Crystal & Space group & Theory & Result & experiment \\
\hline
SrI2 & Pnnm & HSE06 & calculated minimum direct band gap 4.87 eV & - \\
RbLi3O2 & C2/m & HSE06 & calculated minimum direct band gap 4.76 eV & - \\
C4H7N5 & Cm & HSE06+D3 & calculated minimum direct band gap 4.80 eV; ρ$_{calc}$ 1.42 g/cm^3; decomposition energy (negative if stable) 72 meV per atom & - \\
ZrTiSe4 & P2/c & HSE06 & calculated minimum direct band gap 0.71 eV & - \\
Pb$_2$HgO$_3$ & C2/c & HSE06 & calculated minimum direct band gap 2.27 eV; calculated SOC-corrected band gap 1.85 eV & - \\
InSn2Br4Cl & I4/mcm & HSE06 & calculated minimum direct band gap 3.24 eV & - \\
LiP$_2$ & C2/m & r2SCAN & calculated minimum direct band gap 1.91 eV & - \\
CdSiTeO$_6$ & P312 & HSE06 & calculated minimum direct band gap 4.90 eV; ρ$_{calc}$ 5.89 g/cm^3; decomposition energy (negative if stable) 25 meV per atom & - \\
Ba$_3$Ge$_2$O$_4$Te$_3$ & R3m & HSE06 & calculated minimum direct band gap 2.38 eV & band gap 2.08 eV (trigonal) \\
potassium perrhenate (KReO$_4$) & C2/m & r2SCAN & calculated minimum direct band gap 4.74 eV & - \\
ReAlSi & Imm2 & r2SCAN & calculated minimum direct band gap 0.87 eV & - \\
RbKCeTeO$_6$ & F$\bar{4}$3m & HSE06 & calculated minimum direct band gap 3.47 eV & - \\
ordered TlI$_{0.25}$Br$_{0.75}$ & Im$\bar{3}$m & HSE06 & calculated minimum direct band gap 2.26 eV & - \\
LiMoO$_3$(OH)·H$_2$O & P2$_1$ & HSE06 & calculated minimum direct band gap 3.91 eV & - \\
NaTcSiO$_6$ & F$\bar{4}$3m & HSE06 & calculated minimum direct band gap 1.17 eV & - \\
thallium metavanadate (TlVO$_3$) & R$\bar{3}$ & HSE06+D3 & calculated minimum direct band gap 2.83 eV; ρ$_{calc}$ 6.49 g/cm^3 & TlVO3 (Pbcm): density 6.09 g/cm³ (290 K) \\
Li$_2$TlAlS$_4$ & Pmn2$_1$ & HSE06 & calculated minimum direct band gap 2.66 eV & - \\
CaIn$_2$P$_2$ & P$\bar{3}$m1 & HSE06 & calculated minimum direct band gap 1.75 eV & - \\
TlInI$_2$ & Fm$\bar{3}$m & HSE06+D3 & calculated minimum direct band gap 1.93 eV; ρ$_{calc}$ 6.77 g/cm^3; decomposition energy (negative if stable) 33 meV per atom & - \\
scandium(III) selenide (Sc$_2$Se$_3$) & Immm & HSE06 & calculated minimum direct band gap 2.17 eV & Sc2Se3 (Fddd): band gap 2.13 eV \\
Ga$_5$Sn$_2$As$_7$I$_2$ & Imm2 & HSE06 & calculated minimum direct band gap 1.62 eV & - \\
lead cyanamide (PbCN$_2$) & C2/m & HSE06 & calculated minimum direct band gap 2.34 eV & - \\
calcium hydride fluoride (CaHF) & Pnma & r²SCAN+rVV10 & calculated minimum direct band gap 5.28 eV & - \\
HfZrN$_2$S & P3m1 & HSE06 & calculated minimum direct band gap 2.78 eV & - \\
LiBiS$_2$ & Fd$\bar{3}$m & HSE06 & calculated minimum direct band gap 2.67 eV & - \\
RuMo$_2$Se$_4$ & P$\bar{1}$ & HSE06 & calculated minimum direct band gap 0.92 eV & RuMo2Se4 (Chevrel phase, R-3): band gap 1.3 eV \\
Sr$_3$CaNb$_2$O$_9$ & P$\bar{3}$c1 & HSE06 & calculated minimum direct band gap 4.80 eV & - \\
germanium dichloride (GeCl$_2$) & Pnma & r²SCAN+rVV10 & calculated minimum direct band gap 2.36 eV & - \\
Na2TiO3 & Fddd & HSE06 & calculated minimum direct band gap 4.73 eV & - \\
Sr$_3$BiCuSnTe$_6$ & P6$_3$ & r2SCAN & calculated minimum direct band gap 1.50 eV & - \\
Bi$_2$GeTe$_4$ & R$\bar{3}$m & HSE06 & calculated minimum direct band gap 1.03 eV & band gap 0.23 eV \\
Li$_2$LaSiN$_3$ & C2/m & HSE06 & calculated minimum direct band gap 2.62 eV & - \\